First-principles data

Within HSE06 ΔSCF on HSE06+D3(BJ) geometries, a Hf atom (bonded to 8 O at 1.92 to 2.75 Å; 2.6 Å into the amorphous HfO2 from the interface) in a stack of 1L WSe2 covered by amorphous HfO2 (remark: atoms' shifts narrowly missed their lab check; one small model of the interface; the frozen core made Hf's shifts 21% too large in test molecules) is found to have a core-level Hf 4f binding-energy shift (relative to the mean line inside the amorphous HfO2) of -0.20 eV. the gas-phase dissociation ZnEtI → ZnI + C2H5 was studied in ωB97M-V//ωB97X-D3(BJ) (remark: not checked against measurements), where its bond dissociation energy at 0 K equals 2.81 eV. the gas-phase dissociative ionization e⁻ + ZrClBr2 → ZrClBr + Br⁺ + 2 e⁻ was studied in B2GP-PLYP-D3(BJ)//ωB97X-D3(BJ) (remark: not checked against measurements), where its thermochemical threshold energy at 0 K equals 16.32 eV. Within r²SCAN on HSE06 geometries, an oxygen–aluminum divacancy in theta-Al2O3 (C2/m, #12) (charge -2, spin 1/2, on the Al site with 4 O at a mean 1.77 Å and the O site with 3 Al at a mean 1.83 Å, about Cs symmetry, nucleus: O with 3 Al at 1.77 to 1.89 Å, 1.86 Å from the atom with the most spin, mean of 2 alike) is found to have a quadrupole coupling eQVzz/h of ¹⁷O of 3.18 MHz and a net spin on the atom (in its Voronoi cell) of 0.018 electrons.